WO3 (space group P63/mcm); DFT-HSE06 (remark: doubtful: it includes the strain energy of another functional's geometry); formation energy -2.11 eV atom⁻¹ [lab value: WO3 (monoclinic, P21/c): formation enthalpy = -842.7 kJ/mol (298 K)]